First-principles data

[r2SCAN+rVV10//rev-vdW-DF2] N2H4(ads) → NH2NH(ads) + H(ads) on Mo(110) at a NH precoverage of 12.5 nm⁻², lateral cell area: 1.12 nm² (remark: the same calculation in rev-vdW-DF2 missed its lab check on clean surfaces' barriers; the barrier may be too high, as the path starts above the reactants' lowest state; any barrier to entering the layer is left out): energy of the activated complex relative to the reactant in the gas phase = 0.19 eV
[RPBE//rev-vdW-DF2] bond scission of adsorbed CH3CH(CH3)CH2CH(CH3)CH3 that gives CH3CH(CH3)CH2C(CH3)CH3* and H* on ruthenium (10-15): energy of the activated complex relative to the reactant in the gas phase = 1.15 eV